When the reaction Mo(NtBu)2(NMe2)* + H2 → MoH(NtBu)(NHtBu)(NMe2)* on amorphous HfO2 surface with 6.7 OH groups per nm² after bis(tert-butylimido)bis(dimethylamido)molybdenum reacts with O-H* to form O-Mo(NtBu)2(NMe2)* and release dimethylamine (2.39 nm² surface unit cell, gas-phase pressure of 10 Pa) is calculated with transition-state theory on rev-vdW-DF2//r2SCAN+rVV10 (remark: not checked against measurements; one patch of a glass that a learned potential made; other bonds change too; the reference surface relaxed to a lower form; with estimated vibrations), the E_a(from adsorbed state, 250 °C) in the Arrhenius rate law is 1.26 eV, the lg(k/s⁻¹) for the reaction starting from the adsorbed state, 250 °C is -1.9, the log10(k_rev/s⁻¹) at 250 °C is 3.2 and the log10 of the gross forward rate per site in s⁻¹ at 250 °C, not corrected for the reverse reaction is -9.6.

We ran transition-state theory on r2SCAN+rVV10 on the reaction Ru(cymene)(chd·H)* + H2 → RuH(cymene)(chd·H)* + H* (with that H on an atom that held the fragment) on amorphous SiO2 with 4.1 OH per nm², carrying the product of O-H* + Ru(cymene)(chd) → O-Ru(cymene)(chd·H)* (1.45 nm² cell, gas at 10 Pa) (remark: not checked against measurements; a by-product's leaving isn't counted; a lower path may exist; a product has no bond to the surface, and might desorb; one patch of a glass that a learned potential made; other bonds change too; the precursor's own reaction is doubtful; the product can fall back, so it assumes a further step that takes 1 s; the slab has a lower form) and found that its log10 of the net rate per site in s⁻¹ at 150 °C, for this reaction in the absence of competing ones is -9.7, its log10 of the net rate per site in s⁻¹ at 250 °C, for this reaction in the absence of competing ones is -7.3, its log10 of the net rate per site in s⁻¹ at 350 °C, for this reaction in the absence of competing ones is -6.7 and its log10 of the net rate per site in s⁻¹ at 450 °C, for this reaction in the absence of competing ones is -7.2.

When the reaction HfCp(NMe2)3 → Hf(NMe2)3* + C5H5* (HfCp(NMe2)3 = (cyclopentadienyl)tris(dimethylamido)hafnium) on bare TiC(100) (1.21 nm² cell) is calculated with r2SCAN+rVV10 (remark: this method missed its lab check on barriers; a higher saddle may lie on the way; a structure isn't fully relaxed; the saddle covers only part of the step), the activation barrier from the adsorbed state is 1.20 eV and the apparent barrier (transition state vs. separated reactants) is -0.44 eV.

We ran rev-vdW-DF2//r2SCAN+rVV10 on HfCl4 adsorbed on a full inhibitor layer of 1,3-diisopropylimidazol-2-ylidene (bound by IiPr → IiPr*; 1.3 per nm²) on bare Cu(111) (1.48 nm² cell) (remark: not checked against measurements; it binds more strongly between the inhibitors) and found that its E_ads of the molecule (negative = bound) is -0.46 eV.

When the reaction Hf(NMe2)4 → Hf(NMe2)3* + NMe2* (Hf(NMe2)4 = tetrakis(dimethylamido)hafnium) at a full inhibitor layer of aniline (bound by aniline → C6H6N* + ½ H2; 3.9 per nm²), less one molecule per cell, on bare cubic TaN(100), distorted (1.54 nm² surface unit cell, gas-phase pressure of 10 Pa) is calculated with transition-state theory on rev-vdW-DF2//r2SCAN+rVV10 (remark: not checked against measurements; a structure isn't fully relaxed; an upper limit; from a constrained structure, not a true saddle; its electronic state is in doubt; the ideal slab's distortion is peculiar to this cell; the true top may be higher; with estimated vibrations), the lg(k/s⁻¹) for the reaction starting from the adsorbed state, 250 °C is -23.7.

We ran transition-state theory on optB88-vdW//r2SCAN+rVV10 on tetrakis(dimethylamido)hafnium adsorbed on a full inhibitor layer of 1-octanethiol (bound by OctSH → C8H17S* + ½ H2; 6.1 per nm²) on bare W(110) slab (1.48 nm² surface unit cell, gas-phase pressure of 10 Pa) (remark: not checked against measurements; with estimated vibrations) and found that its log10 of the equilibrium fractional coverage by the intact molecule at 250 °C, ignoring reactions is -9.4.

When the reaction [C8H17S]* + Ru(tmm)(CO)3 → [C8H17S]Ru(tmm)(CO)2* + CO (Ru(tmm)(CO)3 = tricarbonyl(trimethylenemethane)ruthenium) at a full inhibitor layer of 1-octanethiol (bound by OctSH → C8H17S* + ½ H2; 5.6 per nm²), less one molecule per cell, on bare TiN(100) (1.78 nm² cell, gas at 10 Pa) is calculated with transition-state theory on r2SCAN+rVV10 (remark: not checked against measurements; from a constrained structure, not a true saddle; the reference layer relaxed to a lower form; with estimated vibrations), the log10 of the reaction probability at 250 °C is -33.9.

We ran HSE06-D3(BJ)//r2SCAN+rVV10 on the reaction Ru(EtCp)* + H2 → RuH* + EtCpH on β-Si3N4(0001) with 6.0 OH and 6.0 NH per nm², carrying the product of O-H* + Ru(EtCp)(dmpd) → O-Ru(EtCp)* + Hdmpd (1.50 nm² cell) (remark: not checked against measurements; a structure isn't fully relaxed; the reference surface relaxed to a lower form; the slab has a lower form) and found that its ΔE_rxn (separated reactants → separated products) is 3.40 eV and its by-product desorption energy is 3.24 eV.

When the reaction Mo(NtBu)2(NMe2)* + H2 → MoH(NtBu)(NHtBu)(NMe2)* on amorphous MoO3 with 4.1 OH per nm² (a model of molybdenum's native oxide), carrying the product of O-H* + Mo(NtBu)2(NMe2)2 → O-Mo(NtBu)2(NMe2)* + HNMe2 (1.46 nm² cell) is calculated with optB88-vdW//r2SCAN+rVV10 (remark: not checked against measurements; from a constrained structure, not a true saddle; one patch of a glass that a learned potential made), the activation barrier from the adsorbed state is 1.31 eV and the apparent barrier (transition state vs. separated reactants) is 1.17 eV.

We ran optB88-vdW//r2SCAN+rVV10 on the reaction Si-H* + SnCl4 → Si-SnCl3* + HCl on H-passivated Si(100)-2×1 with each dimer atom bonded to one H (surface cell area 1.18 nm²) (remark: not checked against measurements) and found that its E(adsorbed products) − E(separated reactants) is -0.76 eV and its by-product desorption energy is 0.30 eV.

We ran rev-vdW-DF2//r2SCAN+rVV10 on the reaction Ru(EtCp)(dmpd) → C14H19Ru* + H* (by C-H scission; Ru(EtCp)(dmpd) = (2,4-dimethylpentadienyl)(ethylcyclopentadienyl)ruthenium) on bare Pt(111) slab (surface cell area 1.07 nm²) (remark: r2SCAN+rVV10 missed its lab check on barriers; a higher saddle may lie on the way; crowded by its periodic images; its electronic state is in doubt; the adsorbed molecule has a nearly broken bond) and found that its activation barrier from the adsorbed state is 0.86 eV.

When the reaction MoO2Cl2 → MoO2Cl* + Cl* at a full inhibitor layer of (dimethylamino)dimethyl(3,3,3-trifluoropropyl)silane (bound by SiMe2(C2H4CF3)(NMe2) → SiC7H15NF3* + ½ H2; 2.0 per nm²) on bare Mo(110) slab (1.54 nm² surface unit cell, gas-phase pressure of 10 Pa) is calculated with transition-state theory on r2SCAN+rVV10 (remark: not checked against measurements; an upper limit; the inhibitors move aside, over an unknown barrier; with estimated vibrations), the log10 of the reaction probability at 400 °C is 0.0.